Simulation summary

Crystal	Symmetry	Method	Heat of formation [eV atom⁻¹]
tetragonal Nb2OsH2	I4/mmm, no. 139	r²SCAN	-0.28
tetragonal V3S	P4_2/nbc, no. 133	r²SCAN	-0.63
L11 NiCu	R-3m	GGA-PBEsol	0.01
orthorhombic VMn2Ge3	Cmmm, no. 65	r²SCAN	-0.14